Calculated properties

With r2SCAN on HSE06 geometries, we obtain for Ir on Zr's site in monoclinic ZrO2 [P21/c] (charge +1, spin 1, about C1 symmetry, nucleus: Zr with 7 O at 2.04 to 2.39 Å, 3.37 Å from the atom with the most spin) (remark: hardly checked against measurements for such a metal; the ground state is unsure; the isotropic part is numerically unsure by about 3 MHz; the isotropic part lacks core polarization; in a test radical the isotropic part was over 25% off the all-electron value) an isotropic hyperfine parameter a for zirconium-91 of -8.01 MHz.